Calculated properties

α-cristobalite SiO2(101) surface with 4.9 single silanol groups per nm², band of the Mo-N stretch of N bonded to two C and Mo (mixed with the rock of CH3 bonded to C; skeletal bend at Mo bonded to three N and O; one mode per cell) at the reacting site after the step O-H* + Mo(NtBu)2(NMe2)2 → O-Mo(NtBu)2(NMe2)* + HNMe2, 1.6 nm² cell by r2SCAN+rVV10 (remark: the product may have lower forms) -> average length of the bonds undergoing the stretching vibration 1.937 Å, axial component of the bond's Cartesian interatomic force constant 20.5 eV/Å², contrib. of named motion to band 20 %
adsorbate-free β-Si3N4(0001) surface, band of the antisymmetric C-H stretch of CH2 bonded to C and N (one mode per cell) at the reacting site after the step Hf(NEtMe)4 → Hf(NEtMe)3* + NEtMe*, 1.5 nm² cell by r2SCAN+rVV10 (remark: the product may have lower forms) -> average length of the bonds undergoing the stretching vibration 1.106 Å, axial component of the bond's Cartesian interatomic force constant 26.2 eV/Å²
Si(100)-(2×1), with one OH and one H on each dimer, and every OH on the same side of the row, band of the Hf-O stretch of O bonded to Hf and Si (mixed with the motion of the slab's own bonds; Si-O stretch of O bonded to Hf and Si; one mode per cell) at the reacting site after the step O-H* + HfCl4 → O-HfCl3* + HCl, 1.2 nm² cell by DFT (PBEsol) (remark: the product may have lower forms) -> average length of the bonds undergoing the stretching vibration 1.923 Å
hydroxylated monoclinic HfO2(-111) with terminal and bridging OH densities of 2.3 and 2.3 nm⁻² respectively, band of the antisymmetric Hf-O stretch of O bonded to three Hf (mixed with the skeletal bend at Hf bonded to Br and six O; one mode per cell) at the reacting site after the step O-H* + HfBr4 → O-HfBr3* + HBr, 1.3 nm² cell by DFT (PBEsol) (remark: the product may have lower forms) -> average length of the bonds undergoing the stretching vibration 2.014 Å